{"compound": "Pb3ZrTi2O9", "space_group": "Pmm2", "system": "+2% biaxial strain in the (001) plane", "method": "GGA-PBEsol", "theoretical electronic band gap [eV]": 2.0}
{"compound": "Hf2N2ClBr", "system": "sheet", "method": "HSE06 hybrid DFT", "theoretical electronic band gap [eV]": 3.2}
{"compound": "TiAlI6", "space_group": "R3", "system": "on the lattice of TiCrI6", "method": "B3LYP", "theoretical electronic band gap [eV]": 0.8}
{"compound": "BaCaZr2O6", "space_group": "Pm", "method": "GGA-PBE", "theoretical electronic band gap [eV]": 3.2}
{"compound": "CoAgAl2", "space_group": "P4/mmm", "system": "on the lattice of CoCuAl2", "method": "r²SCAN+rVV10", "theoretical electronic band gap [eV]": 0.0}
{"compound": "BaCaTi2O6", "space_group": "P4/mmm", "system": "on the lattice of SrCaTi2O6", "method": "WC", "theoretical electronic band gap [eV]": 1.8}
{"compound": "ordered Zr0.25Ti0.75O2", "space_group": "Cm", "system": "-1.5% biaxial strain in the (010) plane", "method": "GGA-PBEsol", "theoretical electronic band gap [eV]": 2.2}
{"compound": "W3MoSe7Te", "space_group": "Cm", "system": "+3.38% shear strain between [001] and [010]", "method": "PBE0", "theoretical electronic band gap [eV]": 2.0}
{"compound": "MgZn5O6", "space_group": "P3m1", "system": "+2% biaxial strain in the (0001) plane, other dimensions held", "method": "GGA-PBE", "theoretical electronic band gap [eV]": 0.9}
{"compound": "TiNbAl6", "space_group": "Cmmm", "method": "PBEsol+SOC", "theoretical electronic band gap [eV]": 0.0}
{"compound": "BaSrHf2O6", "space_group": "Fm-3m", "method": "GGA-PBEsol", "theoretical electronic band gap [eV]": 3.6}
{"compound": "NbRu2Ag", "space_group": "Fm-3m", "method": "RPBE", "theoretical electronic band gap [eV]": 0.0}
{"compound": "ordered Ta0.5Nb0.5P", "space_group": "Pmm2", "system": "+3.6% shear strain between [001] and [010]", "method": "GGA-PBE", "theoretical electronic band gap [eV]": 0.0}
{"compound": "ordered Cd0.5Hg0.5S", "space_group": "R3m", "system": "+2.4% biaxial strain in the (0001) plane, other dimensions held", "method": "GGA-PBE", "remark": "doubtful: the gap is so narrow that the bands may be crossed or inverted", "theoretical electronic band gap [eV]": 0.0}
{"compound": "Pb2CuZnO4", "space_group": "P4/mmm", "system": "on the lattice of Pb2CuCdO4", "method": "rev-vdW-DF2", "theoretical electronic band gap [eV]": 0.0}
{"compound": "PbAl2ZrO6", "space_group": "R32", "system": "at 4.5 GPa", "method": "HSE06@PBE", "theoretical electronic band gap [eV]": 3.5}